Calculated properties

N12 gives CuAl₂AsS₂ in I4̄m2 a lowest zone-center optical phonon frequency (negative if imaginary) of 75.48 1/cm.

DFT-r2SCAN predicts that silica in Ibam (ε = -3.6% along [100], all other strain components zero) has a lowest zone-center optical phonon frequency (negative if imaginary) of -39.06 1/cm, a ⟨ε∞⟩ of 2.396 and a long-wavelength index of refraction (isotropic average) of 1.548. As measured, unstrained SiO2 (amorphous) has an electronic permittivity of 2.25. As measured, unstrained SiO2 (quartz, P3121) has a refractive index of 1.544 (at 589 nm, birefringent).

DFT-HSE06 predicts that sodium bismuth fluoride in I4₁/amd (constrained to the AgBiF₄ lattice) has a lowest zone-center optical phonon frequency (negative if imaginary) of -78.17 1/cm.

DFT-HSE06 gives tetragonal perovskite potassium niobate (+1% axial strain in the [001] direction) a lowest zone-center optical phonon frequency (negative if imaginary) of -95.00 1/cm.

DFT-r2SCAN gives gallium aluminum nitride (Ga₂AlN₃) in P3m1 (+3% axial strain in the [0001] direction) a lowest zone-center optical phonon frequency (negative if imaginary) of 129.7 1/cm, a mean κ_lat (T = 300 K) of 122.2 W/m·K, a κph(300 K) perpendicular to the c axis of 137.8 W/m·K, a κL along the c axis at 300 K of 91.07 W/m·K and a directionally averaged lattice thermal conductivity at 300 K without isotope scattering of 134.5 W/m·K.

DFT-PBEsol predicts that CsPbO6I in P312 has a lowest zone-center optical phonon frequency (negative if imaginary) of 52.06 1/cm, a ⟨ε∞⟩ of 3.490 and a long-wavelength index of refraction (isotropic average) of 1.868.

DFT-PBEsol gives Mg2ScGe in P4/mmm a lowest zone-center optical phonon frequency (negative if imaginary) of 147.0 1/cm.

PET-OMat-S+D3(BJ) (machine-learned potential) gives LiGaC in F-43m a lowest zone-center optical phonon frequency (negative if imaginary) of 447.5 1/cm.

PET-OMat-S (machine-learned potential) gives Ba₂Te₂SeS in P1 ((001)-plane biaxial strain: -1.2%) a lowest zone-center optical phonon frequency (negative if imaginary) of 28.69 1/cm.

DFT-PBEsol predicts that Cd₄S₃Se in I4/mmm has a lowest zone-center optical phonon frequency (negative if imaginary) of 48.47 1/cm.

DFT-r2SCAN predicts that InGeGaTe₃ in I4mm (+2% (100) biaxial strain, out-of-plane dimension fixed) has a lowest zone-center optical phonon frequency (negative if imaginary) of -85.64 1/cm.

DFT-PBEsol gives WZ gallium arsenide ((112̄0)-plane biaxial strain: +3%) a lowest zone-center optical phonon frequency (negative if imaginary) of 57.09 1/cm.

DFT-r2SCAN gives In₄BAs₄Sb in R3m a lowest zone-center optical phonon frequency (negative if imaginary) of 28.74 1/cm.

PET-OMat-S (machine-learned potential) gives the Ca-Y-Zn compound CaYZn₄ in F4̄3m a lowest zone-center optical phonon frequency (negative if imaginary) of 100.5 1/cm.

DFT-HSE06 gives Ca₄TeSeF₄ in Cmmm ((001)-plane biaxial strain: +2%) a lowest zone-center optical phonon frequency (negative if imaginary) of 52.21 1/cm.

DFT-PBEsol gives GaAl3AsBi3 in P3m1 (on the lattice of GaAl3AsSb3) a lowest zone-center optical phonon frequency (negative if imaginary) of 17.70 1/cm.

DFT-PBEsol predicts that PtPd5 in P-6m2 has a lowest zone-center optical phonon frequency (negative if imaginary) of 32.04 1/cm, a ρab (phonon-limited, 300 K) of 16.20 micro-ohm cm, a c-axis resistivity due to electron-phonon scattering at 300 K of 23.64 micro-ohm cm and an electronic mean free path at T = 300 K of 3.593 nm.

DFT-PBEsol gives the Ba-Sr-Zn compound BaSr₃Zn₂ in P4mm (+1% axial strain in the [001] direction) a lowest zone-center optical phonon frequency (negative if imaginary) of 31.47 1/cm.

PET-OMat-S (machine-learned potential) predicts that Mg₂Zn₂S₃Se in P3m1 has a lowest zone-center optical phonon frequency (negative if imaginary) of 41.04 1/cm.

PET-OMat-S (machine-learned potential) predicts that Mn2CoZn in P4mm has a lowest zone-center optical phonon frequency (negative if imaginary) of 141.3 1/cm.

optPBE-vdW gives WMoRu2 in Pmmm a lowest zone-center optical phonon frequency (negative if imaginary) of 89.90 1/cm.

DFT-HSE06 predicts that the Mn-Au compound MnAu₂ in I4/mmm (constrained to the TiAu₂ lattice) has a lowest zone-center optical phonon frequency (negative if imaginary) of 103.6 1/cm.

MACE-MPA-0 (machine-learned potential) predicts that Ga₃Al₃P₂Sb₄ in P3m1 has a lowest zone-center optical phonon frequency (negative if imaginary) of 34.79 1/cm.

MACE-MPA-0 (machine-learned potential) gives the La-Ag-Al compound LaAg₂Al₂ in I4/mmm (+2% axial strain in the [110] direction) a lowest zone-center optical phonon frequency (negative if imaginary) of 55.48 1/cm.